According to optB88-vdW, a neutral vacant Mn site (VMn) (next to 4 As and 4 Mn) in FeMn₂As (F4̄3m, No. 216) (simulation box of 32 atoms) (remark: doubtful) has a density of states within about 0.4 eV of the Fermi level of 0.713 states/eV per atom, a spin polarisation near the Fermi level of 72.63 %, a net spin moment of the cell of 22.98 μB and a largest spin moment on one atom of 2.837 μB.
At the HSE03 level, a (110)-oriented AuBa₂P surface (Fm3̄m, No. 225) (11.0 Å thick layer) shows a computed smallest direct gap of 1.097 eV.
At the r2SCAN level, a (001)-oriented TiAl₂PbO₆ surface (C2/c, No. 15) (8.3 Å thick layer) shows a surface energy of 1.1 J/m².
According to PBEsol, Ga₄Cu₂NiSr (R3̄m, No. 166) (remark: without LO-TO splitting) has a highest zone-center phonon of 208 cm⁻¹.
According to r2SCAN, Se-site P (PSe) (site 2 of 6) in Cd₄SiSe₆ (Cc, No. 9) (substituted fraction x = 1/24) has a lattice constant a of 13.02 Å, a lattice constant b of 7.360 Å, a lattice constant c of 12.98 Å, a mean distance from the doped site to its nearest neighbour of 2.202 Å and a change in volume per atom of -0.486 %.
According to HSE06, a (0001)-oriented SnInBr₃ surface (R3̄, No. 148) (14.2 Å thick layer) has a computed smallest direct gap of 2.997 eV.
According to OFR2, Ge-site Ni (NiGe) (site 1 of 2) in Pd₂Ge (P31m, No. 157) (substituted fraction x = 1/9) (remark: doubtful: it includes the strain energy of another functional's geometry) has a substitution energy of 2.5 eV.
At the SG4 level, Ga₆In₂N₇Sb (Pm, No. 6) shows a density of states within about 0.4 eV of the Fermi level of 0.105 states/eV per atom.
At the PBEsol+DMFT level, Si-site Nb (NbSi) in tetragonal SiS₂ (substituted fraction x = 1/8) shows a largest lasting moment of a d shell in the paramagnet of 0.885 μB and a largest instantaneous moment of a d shell of 1.714 μB.
At the r2SCAN level, a (111)-oriented PdCo₃ surface (Pm3̄m, No. 221) (8.3 Å thick layer) shows a density of states within about 0.2 eV of the Fermi level of 0.762 states/eV per atom, a spin polarisation near the Fermi level of -72.27 % and a largest spin moment on one atom of 2.028 μB.
According to PBEsol, Pb4SnSTe4 (Cm) has a volume of 31 Å³ per atom.
According to r2SCAN, a (101̄0)-oriented SnCdRb₂Cl₆ surface (R3̄, No. 148) (4.4 Å thick layer) has a surface energy of 0.1 J/m².